{"formula": "MgCd5Te6", "sg": "P-4m2", "case": "P(Te) center (site 1 of 3), 1 out of 12", "xc": "r2SCAN+D4", "remark": "doubtful", "net spin moment of the cell [μB]": 0.430, "largest spin moment on one atom [μB]": 0.074}
{"formula": "Pt7Ag", "sg": "Fm-3m", "case": "H(i)^0 center, 32-site supercell, μ_Pt at the Pt-rich limit", "xc": "GGA-PBEsol", "defect formation energy [eV]": 0.32}
{"formula": "Li2AuSn2", "sg": "I41/amd", "case": "(001) surface, 19.6 Å film", "xc": "r2SCAN+SOC", "work function [eV]": 3.89}
{"formula": "ordered Hg0.25Zn0.75Se0.5Te0.5", "sg": "P3m1", "case": "In(Zn) center (next to 4 Se), 1 out of 12", "xc": "r2SCAN+rVV10", "remark": "doubtful: the moment doesn't fit the electron count, so bands are partly filled on this k-mesh", "net spin moment of the cell [μB]": 0.666, "largest spin moment on one atom [μB]": 0.163}
{"formula": "YZr3", "sg": "P63/mmc", "xc": "PET-OMat-S (machine-learned potential)", "volume [Å³/atom]": 25.1}
{"formula": "Pb7S2Te5", "sg": "P-1", "case": "Ga(Pb) center (next to 3 S and 3 Te), 1 out of 14", "xc": "r²SCAN", "remark": "doubtful: the cells may differ in a second way, such as a distortion that only some of them made, so their differences needn't come from the stated change", "substitution energy [eV]": 1.13}
{"formula": "Hg3S2Se(0 1 0) slab", "sg": "Cc", "case": "12.7 Å thick", "xc": "SevenNet-l3i5 (machine-learned potential)", "surface energy [J/m2]": 0.12}
{"formula": "InSb3SeTe5", "sg": "R3m", "case": "Ga substituting for In, 1 in 4", "xc": "r2SCAN+D3(BJ)", "lattice constant a [Å]": 4.208, "lattice constant c [Å]": 60.53, "mean distance from the doped site to its 3 nearest neighbours [Å]": 2.522, "change in volume per atom [%]": -0.805}
{"formula": "Zr2IrCo", "sg": "Cmcm", "xc": "r²SCAN", "energy of formation [eV/atom]": -0.59}
{"formula": "Y2Ni4CuP3", "sg": "P-4m2", "case": "neutral Cu-on-Ni antisite (site 3 of 3), 40-atom cell", "xc": "HISS", "density of states within about 0.4 eV of the Fermi level [states/eV per atom]": 0.287}
{"formula": "PtSi (platinum monosilicide)", "case": "(101)-oriented film, ~8 Å thick, outermost Pt replaced by Co", "xc": "HSE06", "calculated band gap [eV]": 0.00}
{"formula": "YInV2O8(1 0 0) slab", "sg": "I-4m2", "case": "3.5 Å thick", "xc": "PET-MAD-S 1.6 (machine-learned potential)", "surface energy [J/m2]": 0.72}
{"formula": "Ca2TiO4", "sg": "Fddd", "case": "neutral Ca interstitial, 28-atom cell, from the pure elements", "xc": "r²SCAN", "defect formation energy [eV]": 3.13}
{"formula": "ordered In0.2Al0.8As0.2Sb0.2P0.6", "sg": "Cm", "xc": "PET-OMat-S (machine-learned potential)", "longitudinal speed of sound in a polycrystal [km/s]": 5.709, "transverse speed of sound in a polycrystal [km/s]": 3.236, "elastic Debye temperature [K]": 371.0}
{"formula": "ordered Hf0.5Zr0.5SnS4(1 0 0) slab", "sg": "I-4m2", "case": "8.3 Å thick", "xc": "SCAN+rVV10", "remark": "doubtful: it includes the strain energy of another functional's geometry", "surface energy [J/m2]": 0.42}
{"formula": "CoGe2 (cobalt digermanide)", "sg": "I4/mcm", "xc": "HSE06", "remark": "doubtful: it includes the strain energy of another functional's geometry", "energy of formation [eV/atom]": 0.11}